Relaxed structures from a DFT study of the Te vacancy at the Cd core of the 30° Shockley partial in CdTe (F-43m)

They can include metastable forms and reference structures, such as a clean host or a free molecule. Learned potentials proposed many of the starting structures, and made any amorphous part.

The defect in the dipole's cell (Cd288Te287), relaxed in r2SCAN:
575
Lattice="24.8616 -22.7179 1.0841 23.4425 22.7179 -1.3517 0 0 18.5481" pbc="T T T"
Cd 33.198 11.878 -0.664
Te 30.533 10.879 -0.553
Te 19.797 7.045 -0.485
Cd 30.557 8.049 -0.526
Te 22.478 10.841 -0.492
Cd 17.061 11.757 -0.537
Te 17.123 14.613 -0.55
Te 25.173 14.637 -0.466
Cd 19.805 15.557 -0.468
Cd 27.838 15.642 -0.479
Te 27.899 7.071 -0.444
Cd 22.455 7.996 -0.418
Cd 25.148 11.8 -0.446
Te 19.882 18.403 -0.39
Te 27.898 18.462 -0.417
Cd 22.562 19.391 -0.356
Cd 27.961 4.229 -0.347
Te 30.887 -0.523 -0.122
Cd 25.521 0.445 -0.129
Cd 33.502 0.497 -0.122
Cd 17.444 0.368 -0.049
Te 20.352 -4.251 0.128
Cd 31.105 -3.367 0.112
Cd 23.013 -3.319 0.063
Te 36.623 -4.221 0.209
Te 17.765 -8.034 0.341
Cd 36.596 -7.102 0.328
Cd 15.046 -3.244 0.344
Cd 12.434 -7.068 0.614
Cd 39.33 -3.39 0.607
Te 9.749 -8.03 0.734
Te 12.398 -4.276 0.688
Cd 7.141 -3.264 0.851
Te 39.599 -0.514 0.9
Te 47.588 -0.489 0.855
Cd 44.938 0.476 0.915
Te 7.23 -0.439 0.96
Cd 4.598 0.518 1.085
Te 4.868 3.345 1.325
Cd 7.59 4.263 1.336
Cd 39.963 4.376 1.319
Te 7.648 7.111 1.44
Te 39.937 7.179 1.404
Cd 37.241 0.748 1.568
Te 13.112 3.175 1.616
Te 37.264 3.506 1.636
Cd 10.364 7.979 1.554
Cd 34.552 8.126 1.623
Te 34.543 10.937 1.637
Cd 13.054 11.783 1.643
Te 15.748 7.026 1.736
Cd 15.768 4.161 1.785
Te 31.911 7.107 1.784
Cd 18.416 7.968 1.822
Te 18.442 10.825 1.774
Te 26.528 10.848 1.829
Cd 21.113 11.777 1.829
Cd 29.192 11.845 1.765
Te 21.158 14.62 1.847
Te 29.191 14.667 1.804
Te 21.261 3.292 1.938
Cd 31.951 4.279 1.87
Te 23.859 7.067 1.878
Cd 26.524 8.007 1.866
Cd 23.831 15.589 1.861
Te 23.901 18.424 1.942
Cd 26.576 19.428 1.905
Cd 13.593 0.308 1.987
Te 29.322 3.28 1.97
Cd 23.921 4.22 1.974
Te 26.879 -0.5 2.195
Te 34.88 -0.515 2.207
Cd 29.531 0.446 2.178
Cd 21.507 0.46 2.178
Te 18.87 -0.488 2.262
Cd 24.397 -18.435 2.439
Te 24.379 -4.258 2.384
Te 32.496 -4.277 2.444
Cd 27.051 -3.339 2.376
Te 21.715 -19.416 2.512
Te 24.47 -15.601 2.526
Cd 27.156 -14.651 2.5
Te 27.172 -11.81 2.524
Cd 29.86 -10.885 2.54
Te 21.78 -8.026 2.541
Te 29.847 -8.037 2.496
Cd 24.453 -7.092 2.485
Cd 35.189 -3.385 2.493
Cd 19.007 -3.312 2.454
Cd 19.182 -14.614 2.619
Te 35.236 -11.873 2.623
Cd 21.827 -10.852 2.566
Cd 32.537 -7.138 2.553
Te 16.368 -4.284 2.628
Te 19.151 -11.797 2.662
Te 37.947 -8.064 2.658
Cd 16.431 -7.092 2.669
Cd 13.787 -10.848 2.843
Te 13.762 -8.04 2.912
Cd 40.639 -7.159 2.85
Te 40.702 -4.297 2.923
Cd 43.408 -3.368 3.014
Cd 11.131 -3.268 3.033
Cd 8.423 -7.058 3.054
Te 8.444 -4.248 3.146
Te 43.597 -0.521 3.221
Cd 40.983 0.51 3.224
Te 11.185 -0.469 3.329
Cd 8.578 0.546 3.259
Te 3.264 -0.458 3.395
Cd 0.615 0.499 3.448
Te 41.19 3.315 3.622
Te 8.943 3.35 3.661
Cd 38.603 8.117 3.734
Cd 11.712 4.178 3.862
Te 11.692 7.042 3.897
Te 35.914 7.206 3.928
Cd 35.872 4.407 3.964
Te 14.396 10.819 3.973
Cd 33.201 11.881 3.957
Te 17.205 3.275 4.146
Cd 14.384 7.948 4.05
Cd 30.558 8.05 4.099
Te 30.537 10.88 4.072
Cd 17.068 11.764 4.075
Cd 25.154 11.807 4.107
Te 17.127 14.619 4.088
Cd 27.841 15.645 4.101
Te 33.3 3.307 4.191
Cd 19.87 4.208 4.243
Te 19.802 7.059 4.15
Te 27.9 7.074 4.179
Cd 22.462 8.005 4.165
Te 22.482 10.849 4.154
Te 25.177 14.642 4.181
Cd 19.81 15.561 4.163
Te 19.883 18.406 4.247
Te 27.899 18.465 4.209
Te 25.308 3.284 4.297
Cd 27.961 4.231 4.272
Cd 22.565 19.391 4.254
Te 14.901 -0.503 4.498
Te 22.872 -0.485 4.504
Te 30.885 -0.521 4.509
Cd 25.525 0.448 4.499
Cd 33.501 0.496 4.514
Cd 17.522 0.466 4.583
Cd 28.405 -18.431 4.733
Te 28.419 -4.265 4.707
Cd 31.103 -3.364 4.747
Cd 23.023 -3.318 4.698
Te 25.709 -19.391 4.753
Cd 20.428 -18.43 4.838
Te 28.486 -15.591 4.816
Cd 31.186 -14.668 4.848
Cd 23.153 -14.643 4.85
Cd 25.831 -10.869 4.842
Te 25.803 -8.031 4.807
Cd 28.483 -7.109 4.808
Te 20.366 -4.26 4.77
Te 36.623 -4.223 4.844
Te 20.473 -15.603 4.93
Te 23.151 -11.81 4.883
Te 31.208 -11.818 4.862
Cd 33.908 -10.922 4.943
Te 33.913 -8.055 4.879
Cd 20.435 -7.085 4.864
Cd 15.03 -3.278 4.945
Cd 17.817 -10.855 4.989
Te 17.771 -8.04 4.984
Cd 36.595 -7.104 4.959
Te 15.135 -11.789 5.145
Cd 12.438 -7.077 5.244
Cd 39.329 -3.391 5.241
Te 12.396 -4.275 5.347
Te 9.751 -8.026 5.358
Cd 7.144 -3.268 5.471
Te 39.6 -0.514 5.535
Te 47.585 -0.49 5.489
Cd 44.936 0.476 5.547
Te 7.247 -0.441 5.584
Cd 4.612 0.519 5.717
Cd 12.494 0.307 5.828
Te 4.879 3.345 5.961
Cd 7.606 4.258 5.992
Cd 39.962 4.376 5.955
Te 39.937 7.179 6.039
Te 7.654 7.107 6.086
Cd 37.242 0.75 6.202
Te 13.026 3.168 6.182
Cd 10.375 7.959 6.237
Te 34.566 10.932 6.249
Te 37.262 3.509 6.272
Cd 34.563 8.119 6.254
Cd 13.054 11.788 6.279
Cd 15.734 4.064 6.439
Te 15.725 6.96 6.377
Te 31.918 7.102 6.41
Te 18.401 10.799 6.405
Te 26.549 10.835 6.426
Cd 21.051 11.764 6.435
Cd 29.205 11.895 6.355
Te 29.207 14.694 6.405
Cd 31.96 4.271 6.501
Te 23.844 7.042 6.481
Cd 18.386 7.934 6.453
Cd 26.486 7.979 6.46
Te 21.161 14.612 6.485
Cd 23.819 15.639 6.474
Cd 26.587 19.427 6.534
Te 21.265 3.287 6.578
Te 29.33 3.269 6.585
Cd 23.933 4.186 6.606
Te 23.897 18.456 6.574
Te 26.873 -0.491 6.835
Te 34.882 -0.517 6.841
Cd 29.532 0.433 6.814
Cd 21.515 0.453 6.81
Te 18.878 -0.484 6.893
Te 24.379 -4.255 7.025
Cd 27.05 -3.331 7.016
Te 21.714 -19.416 7.148
Cd 24.395 -18.435 7.077
Cd 27.155 -14.649 7.135
Te 29.847 -8.035 7.131
Cd 24.454 -7.09 7.124
Te 32.495 -4.272 7.08
Cd 35.19 -3.387 7.128
Cd 18.993 -3.312 7.073
Te 24.469 -15.601 7.162
Te 27.171 -11.809 7.16
Cd 21.825 -10.851 7.207
Cd 29.859 -10.883 7.175
Te 21.781 -8.024 7.184
Cd 32.537 -7.132 7.184
Cd 19.183 -14.613 7.257
Te 35.241 -11.886 7.272
Te 19.148 -11.796 7.305
Te 37.94 -8.062 7.295
Cd 16.428 -7.077 7.299
Te 16.355 -4.274 7.258
Cd 13.808 -10.84 7.473
Cd 40.63 -7.157 7.48
Te 13.758 -8.034 7.551
Te 40.701 -4.295 7.559
Cd 43.404 -3.359 7.644
Cd 8.457 -7.049 7.685
Cd 11.095 -3.203 7.661
Te 8.43 -4.244 7.782
Te 43.596 -0.515 7.857
Cd 8.646 0.443 7.895
Cd 40.98 0.511 7.861
Te 3.271 -0.459 8.025
Cd 0.619 0.494 8.078
Te 11.232 -0.476 8.16
Cd 24.8 12.053 8.192
Te 8.925 3.29 8.309
Te 41.188 3.315 8.259
Cd 38.609 8.12 8.368
Cd 11.697 4.035 8.523
Cd 35.873 4.406 8.603
Te 11.702 6.946 8.55
Te 35.919 7.207 8.563
Te 14.389 10.808 8.608
Te 30.567 10.85 8.64
Cd 33.254 11.873 8.564
Cd 14.366 7.936 8.673
Cd 17.059 11.758 8.718
Te 17.111 14.614 8.72
Cd 27.892 15.657 8.697
Te 17.188 3.22 8.79
Te 33.301 3.302 8.826
Te 19.794 7.044 8.784
Te 27.929 7.072 8.765
Cd 22.464 7.946 8.761
Cd 30.624 8.005 8.761
Te 22.406 10.813 8.794
Te 25.184 14.713 8.826
Cd 19.781 15.577 8.771
Te 25.312 3.302 8.949
Cd 19.836 4.185 8.867
Cd 27.987 4.198 8.886
Te 19.877 18.415 8.88
Te 27.9 18.469 8.851
Cd 22.56 19.395 8.901
Te 14.86 -0.558 8.961
Te 22.87 -0.48 9.146
Cd 25.521 0.457 9.144
Cd 33.505 0.49 9.148
Te 30.884 -0.517 9.15
Cd 17.445 0.365 9.222
Te 28.421 -4.265 9.343
Cd 23.015 -3.316 9.336
Te 25.709 -19.395 9.388
Cd 28.404 -18.433 9.363
Te 25.805 -8.031 9.444
Cd 28.486 -7.111 9.445
Te 20.354 -4.25 9.402
Cd 31.104 -3.363 9.386
Cd 20.428 -18.432 9.474
Te 28.482 -15.592 9.451
Cd 31.178 -14.662 9.48
Cd 23.154 -14.644 9.487
Te 23.153 -11.812 9.52
Te 31.206 -11.813 9.497
Cd 25.833 -10.869 9.479
Te 33.911 -8.043 9.514
Cd 20.43 -7.075 9.502
Te 36.623 -4.22 9.482
Te 20.474 -15.605 9.567
Cd 33.903 -10.905 9.572
Cd 17.809 -10.849 9.629
Te 17.765 -8.034 9.617
Cd 36.596 -7.101 9.599
Cd 15.048 -3.247 9.617
Te 15.126 -11.786 9.79
Cd 12.43 -7.069 9.886
Cd 39.329 -3.389 9.878
Te 9.739 -8.034 10.006
Te 12.397 -4.277 9.96
Cd 7.146 -3.255 10.113
Te 47.589 -0.487 10.126
Te 39.599 -0.512 10.173
Te 7.231 -0.432 10.232
Cd 44.938 0.476 10.186
Cd 4.596 0.52 10.357
Te 4.868 3.345 10.599
Cd 7.59 4.263 10.61
Cd 39.963 4.377 10.593
Te 7.649 7.111 10.714
Te 39.935 7.18 10.677
Cd 37.241 0.749 10.842
Cd 10.365 7.979 10.828
Te 13.111 3.176 10.89
Te 37.262 3.508 10.909
Cd 34.595 8.132 10.896
Te 34.53 10.942 10.914
Cd 13.056 11.784 10.917
Te 15.751 7.027 11.01
Te 18.421 10.823 11.047
Cd 29.89 12.082 11.018
Cd 15.767 4.16 11.058
Cd 31.962 4.237 11.146
Te 31.956 7.076 11.058
Cd 18.419 7.964 11.096
Cd 21.055 11.837 11.099
Te 21.111 14.653 11.121
Te 29.169 14.738 11.075
Cd 23.756 15.621 11.135
Te 21.239 3.281 11.212
Te 29.315 3.288 11.243
Cd 23.892 4.191 11.25
Te 23.796 7.073 11.155
Cd 26.546 7.28 11.154
Te 23.894 18.442 11.215
Cd 26.578 19.426 11.178
Cd 13.595 0.31 11.26
Te 18.865 -0.494 11.536
Te 26.877 -0.494 11.469
Te 34.879 -0.515 11.482
Cd 21.504 0.446 11.452
Cd 29.53 0.447 11.452
Cd 24.397 -18.436 11.712
Te 24.378 -4.255 11.659
Te 32.496 -4.274 11.718
Cd 19.005 -3.318 11.728
Cd 27.05 -3.335 11.651
Te 21.714 -19.416 11.785
Te 24.47 -15.602 11.8
Cd 27.157 -14.651 11.774
Te 27.173 -11.81 11.797
Cd 21.824 -10.852 11.841
Cd 29.86 -10.885 11.814
Te 21.78 -8.025 11.816
Te 29.847 -8.037 11.77
Cd 24.453 -7.091 11.759
Cd 32.537 -7.136 11.827
Cd 35.189 -3.386 11.767
Cd 19.182 -14.614 11.893
Te 35.238 -11.873 11.896
Te 19.147 -11.797 11.938
Te 37.943 -8.064 11.932
Cd 16.426 -7.096 11.944
Te 16.365 -4.288 11.903
Cd 13.784 -10.848 12.119
Cd 40.632 -7.155 12.123
Te 13.753 -8.041 12.186
Te 40.699 -4.295 12.197
Cd 8.448 -7.018 12.327
Cd 43.403 -3.363 12.288
Cd 11.143 -3.26 12.306
Te 8.446 -4.221 12.42
Te 43.598 -0.518 12.494
Cd 8.578 0.548 12.532
Cd 40.982 0.51 12.499
Te 11.186 -0.463 12.603
Te 3.265 -0.461 12.669
Cd 0.615 0.497 12.721
Te 41.188 3.315 12.896
Te 8.944 3.351 12.936
Cd 38.61 8.117 13.012
Cd 11.713 4.178 13.137
Cd 35.874 4.407 13.24
Te 11.693 7.042 13.17
Te 35.92 7.207 13.213
Te 14.394 10.819 13.25
Cd 14.385 7.947 13.326
Cd 33.23 11.866 13.273
Te 17.199 3.271 13.422
Te 19.797 7.054 13.429
Cd 30.623 8.005 13.359
Te 22.399 10.812 13.417
Te 30.535 10.851 13.406
Cd 17.063 11.764 13.365
Te 17.113 14.618 13.365
Te 25.176 14.72 13.442
Te 33.304 3.303 13.477
Cd 19.862 4.199 13.528
Te 27.939 7.055 13.532
Cd 22.466 7.949 13.537
Cd 19.782 15.577 13.471
Cd 27.891 15.654 13.469
Te 19.878 18.416 13.524
Te 27.897 18.469 13.487
Cd 22.562 19.393 13.544
Te 25.307 3.297 13.572
Cd 27.984 4.184 13.59
Te 14.899 -0.508 13.771
Te 22.872 -0.484 13.781
Te 30.883 -0.516 13.784
Cd 25.523 0.453 13.775
Cd 33.503 0.49 13.793
Cd 17.52 0.461 13.86
Te 25.709 -19.393 14.027
Cd 28.404 -18.431 14.006
Te 20.366 -4.261 14.045
Te 28.419 -4.265 13.979
Cd 31.102 -3.361 14.02
Cd 23.022 -3.318 13.974
Cd 24.787 12.049 14.027
Cd 20.427 -18.431 14.112
Te 28.486 -15.592 14.09
Cd 31.186 -14.668 14.121
Cd 23.152 -14.644 14.123
Te 31.208 -11.818 14.136
Cd 25.831 -10.87 14.115
Te 25.803 -8.031 14.08
Cd 20.434 -7.086 14.139
Cd 28.483 -7.11 14.081
Te 36.623 -4.222 14.119
Te 20.473 -15.604 14.204
Te 23.151 -11.811 14.156
Cd 33.909 -10.923 14.217
Te 33.914 -8.056 14.153
Cd 36.595 -7.104 14.236
Cd 15.027 -3.284 14.221
Cd 17.81 -10.857 14.265
Te 17.768 -8.042 14.258
Te 15.126 -11.789 14.423
Cd 12.426 -7.082 14.519
Cd 39.329 -3.39 14.519
Te 9.732 -8.036 14.634
Te 12.39 -4.281 14.622
Cd 7.145 -3.26 14.756
Te 39.6 -0.513 14.811
Te 47.586 -0.488 14.764
Cd 44.935 0.475 14.825
Te 7.246 -0.436 14.859
Cd 4.609 0.52 14.994
Cd 12.496 0.308 15.105
Te 4.877 3.345 15.235
Cd 39.962 4.375 15.231
Cd 7.605 4.257 15.268
Te 39.938 7.178 15.318
Te 7.654 7.106 15.36
Cd 37.242 0.75 15.478
Te 13.026 3.168 15.457
Te 37.262 3.509 15.548
Cd 10.374 7.958 15.512
Cd 34.564 8.119 15.54
Te 34.557 10.932 15.569
Cd 13.054 11.788 15.558
Cd 15.734 4.063 15.72
Te 15.724 6.959 15.652
Te 31.918 7.103 15.706
Cd 18.385 7.932 15.745
Te 18.397 10.796 15.692
Cd 29.2 11.891 15.719
Cd 31.96 4.271 15.787
Te 23.841 7.038 15.825
Cd 26.482 7.974 15.823
Te 26.545 10.83 15.78
Cd 21.045 11.76 15.773
Te 21.156 14.609 15.759
Te 29.204 14.691 15.75
Cd 23.811 15.639 15.804
Cd 26.587 19.425 15.825
Te 21.262 3.285 15.857
Te 29.333 3.266 15.905
Cd 23.93 4.181 15.896
Te 23.895 18.456 15.859
Te 26.873 -0.495 16.106
Te 34.882 -0.516 16.12
Cd 29.532 0.429 16.096
Cd 21.513 0.45 16.088
Te 18.876 -0.486 16.169
Te 24.379 -4.256 16.3
Cd 18.991 -3.314 16.347
Cd 27.05 -3.335 16.289
Te 21.713 -19.417 16.422
Cd 24.394 -18.436 16.351
Te 24.469 -15.602 16.436
Cd 27.154 -14.65 16.409
Te 27.171 -11.81 16.433
Cd 29.859 -10.884 16.448
Te 29.847 -8.036 16.404
Cd 24.453 -7.092 16.397
Te 32.495 -4.273 16.352
Cd 35.189 -3.387 16.404
Cd 19.184 -14.615 16.532
Te 35.241 -11.887 16.546
Cd 21.825 -10.852 16.479
Te 21.78 -8.026 16.457
Cd 32.537 -7.133 16.457
Te 16.353 -4.276 16.534
Te 19.148 -11.798 16.576
Te 37.94 -8.062 16.571
Cd 16.423 -7.079 16.572
Cd 13.801 -10.842 16.757
Te 13.754 -8.036 16.823
Cd 40.629 -7.158 16.768
Te 40.701 -4.296 16.835
Cd 43.404 -3.36 16.932
Cd 11.092 -3.206 16.939
Cd 8.453 -7.052 16.975
Te 8.427 -4.247 17.06
Te 43.597 -0.516 17.134
Cd 40.981 0.51 17.137
Cd 8.644 0.442 17.175
Te 3.27 -0.46 17.301
Te 11.23 -0.479 17.432
Cd 0.618 0.493 17.358
Te 41.189 3.314 17.533
Te 8.925 3.288 17.584
Cd 38.604 8.118 17.647
Cd 11.696 4.034 17.799
Te 11.701 6.945 17.824
Te 35.915 7.207 17.849
Cd 35.873 4.408 17.88
Cd 14.365 7.935 17.949
Te 14.389 10.807 17.885
Te 17.193 3.222 18.067
Te 33.302 3.308 18.111
Te 14.859 -0.556 18.235
Te 25.308 3.282 18.223
Cd 19.841 4.19 18.154
Te 22.867 -0.485 18.422
Cd 28.404 -18.434 18.639
Te 28.421 -4.268 18.615
Te 25.708 -19.396 18.663
Cd 20.429 -18.433 18.749
Te 28.481 -15.593 18.725
Te 25.805 -8.033 18.718
Cd 28.486 -7.113 18.718
Te 20.475 -15.605 18.842
Cd 31.177 -14.663 18.754
Cd 23.154 -14.644 18.761
Te 23.154 -11.812 18.793
Te 31.205 -11.813 18.771
Cd 25.834 -10.871 18.753
Cd 33.902 -10.906 18.846
Te 33.911 -8.043 18.788
Cd 20.429 -7.075 18.775
Cd 17.812 -10.85 18.902
Te 15.132 -11.788 19.064
